orthorhombic Cd2SnO4; HSE12; calculated width of the largest electronic gap close to E_F: 2.600 eV; calculated E_gap (HOMO-LUMO): 2.600 eV
rhombohedral La2 Mg1 Mo1 O6 [No. 148], neutral Mg-on-La antisite defect (Mg_La), 30-atom cell, from the pure elements; PBEsol; ΔE_f: 2.67 eV
perovskite KFeF3, F-site O (O_F), 8.33% O; r²SCAN+rVV10; density of electronic states g(E) within roughly 0.4 eV on either side of the Fermi level: 0.361 states/eV per atom; spin polarization around the Fermi energy: -99.99 %; cell spin magnetic moment: 17 μ_B; maximum local spin moment: 3.757 μ_B
hexagonal N2 P1 Sn1 Ti4 [No. 187], (11-20) slab, 7.8 Å film; PET-OMat-S (machine-learned potential); specific surface energy: 1.69 J m-2
monoclinic Ag1 Ga1 S3 Zn1 [No. 8]; PBEsol; atomic volume: 20.4 Å³/atom
Pd4Au4Bi [I4/mmm], (110) surface, 12.3 Å film; r2SCAN; mean nearest-neighbour (NN) spacing: 2.815 Å; film thickness t from the outermost nuclear positions: 10.36 Å; shortest interatomic distance d_min: 2.774 Å
monoclinic ordered LiBr0.5I0.5 [No. 8], (010) slab, 8.6 Å film; r2SCAN; valence band maximum below the vacuum level: 6.93 eV
Ga2Al2P3As [P3m1], (11-20) surface, 7.8 Å film; HISS+SOC; calculated E_g^dir: 2.774 eV
monoclinic Ba1 O8 Ru2 [No. 12], (110) slab, 9.4 Å film; MACE-MPA-0 (machine-learned potential); specific surface energy: 0.01 J m-2
monoclinic Fe2 O7 P2 [No. 12], neutral vacancy on the O sublattice (V_O) (site 3 of 3), 33-atom cell, from the pure elements; r²SCAN+rVV10 (remark: doubtful: it includes the strain energy of another functional's geometry); ΔE_f: 3.97 eV
monoclinic Mg1 Te4 Y2 [No. 12], (010) slab, 8.5 Å film; r2SCAN; valence band maximum below the vacuum level: 5.86 eV
trigonal C8 Si5 Zr3 [No. 156], C-site Ge (Ge_C) (site 5 of 8), 1 in 24; HSE06; calculated width of the largest electronic gap close to E_F: 1.088 eV; calculated E_gap (HOMO-LUMO): 1.088 eV
ScZrRuFe [F-43m], Hf substituting for Zr, 1 in 8; PBEsol (remark: doubtful); density of electronic states g(E) within roughly 0.4 eV on either side of the Fermi level: 0.980 states/eV per atom
MgB7 [Imma], Ba substituting for Mg (12-fold site), 1 in 4; PBEsol; substitutional energy: 6.89 eV
orthorhombic Ca2 Mg1 S3 [No. 71]; HSE06; formation energy from the elements: -2.02 eV/atom
orthorhombic Co2 Ir1 W1 [No. 63], (001) slab, 8.3 Å film; r2SCAN; total magnetic moment per atom: 0.47 μB/atom
tetragonal Al2 Cd1 Sc1 [No. 139]; PET-OMAD-S (machine-learned potential); formation energy from the elements: -0.34 eV/atom
rhombohedral Cu1 Ga1 Sr2 [No. 160], Sr-site Ca (Ca_Sr) (site 1 of 2), 1 in 14; HSE06; substitutional energy: -0.01 eV
monoclinic Ag2 Pd3 Sn1 [No. 10]; PBEsol; density of electronic states g(E) within roughly 0.4 eV on either side of the Fermi level: 0.328 states/eV per atom; isotropic shear modulus μ (Hill approximation): 35.52 GPa; VRH Young's modulus: 98.88 GPa; Voigt-Reuss-Hill Poisson ratio ν_VRH: 0.392; polycrystalline longitudinal sound velocity: 4.211 km/s; polycrystalline shear wave velocity: 1.776 km/s
tetragonal Mg1 Pd2 Sc3 [No. 123]; r2SCAN; atomic volume: 19.5 Å³/atom
orthorhombic Ge3 Mo1 Si3 W2 [No. 42], Si-site Al (Al_Si) (next to 1 Ge, 4 Mo, 4 Si and 1 W), 1 in 12; r2SCAN; density of electronic states g(E) within roughly 0.4 eV on either side of the Fermi level: 0.197 states/eV per atom
monoclinic La2 Si1 Zn1 [No. 11]; r2SCAN; density of electronic states g(E) within roughly 0.4 eV on either side of the Fermi level: 0.864 states/eV per atom
hexagonal Au3 Mn1 [No. 194], (0001) slab, 11.7 Å film; HSE06 (remark: not the ground state); total magnetic moment per atom: 1.19 μB/atom
tetragonal Bi2 Cd2 Na1 Rb1 [No. 99]; PET-MAD-S 1.6 (machine-learned potential); isotropic shear modulus μ (Hill approximation): 9.33 GPa; VRH Young's modulus: 23.95 GPa; c11: 43.76 GPa; c12: 3.81 GPa; c13: 11.55 GPa; c33: 26.41 GPa